Task: estimate the hybrid DFT (HSE06) result for AuCaBa₂(112̄0) surface (R3m, rhombohedral) (film 8.9 angstroms in thickness).
Answer: work function φ 2.3 eV

Q: What does DFT (r2SCAN) give for InY₃Mg₂(110) surface (P4/mmm, tetragonal) (film 10.6 angstroms in thickness)?
A: The work function φ is 3.8 eV.

Q: What does rev-vdW-DF2 give for AlPdMg₂(0001) surface (P6₃/mmc, hexagonal) (film 4.3 angstroms in thickness) (remark: doubtful)?
A: The work function φ is 2.8 eV.

Task: estimate the hybrid DFT (HSE06) result for In₂PdRhLa(100) surface (P4/nmm, tetragonal) (film 9.1 angstroms in thickness).
Answer: work function φ 3.7 eV